Simulation summary

Formula & Space group & Case & Functional & Remark & Hafnium-177 hyperfine interaction tensor eigenvalue closest to zero [MHz] & ¹⁷⁷Hf HFC principal value Aii (second largest in magnitude) [MHz] & Hafnium-177 hyperfine interaction tensor eigenvalue farthest from zero [MHz] \\
\hline
monoclinic HfO2 & P21/c & interstitial Ir, charge 0, spin 1/2, about C1 symmetry, nucleus: Hf with 7 O at 2.09 to 2.27 Å and 1 Ir at 2.55 Å, 2.55 Å from the atom with the most spin & HSE06 hybrid DFT & hardly checked against measurements for such a metal; this charge is never the stable one; the isotropic part lacks core polarization & 20.3 & 21.9 & 36.0 \\